Formula & Space group & Case & Functional & Remark & Theoretical band gap [eV] \\
\hline
CoCu & P2/m & (001) surface, 12.1 Å film & GGA-PBEsol & - & 0.00 \\
trigonal Al$_4$N$_3$P & P3m1, No. 156 & (11$\bar{2}$0)-oriented surface, 8.2 Å thick layer & PBE+D3(BJ) & - & 1.00 \\
trigonal ordered ZnS$_{0.5}$Se$_{0.5}$ & P3m1, No. 156 & (11$\bar{2}$0)-oriented surface, 3.9 Å thick layer & HSE06@PBE & - & 4.02 \\
TiPdSi & F-43m & (110) surface, 10.3 Å film & HSE03 & doubtful: the step to a band edge, which was taken from another method's bands, may not hold here & 0.32 \\